DFT results

## NiPt2Se4 (Fd-3m)
r2SCAN results
Ni–Se nearest-neighbor distance: 2.33 Å
Pt–Se nearest-neighbor distance: 2.53 Å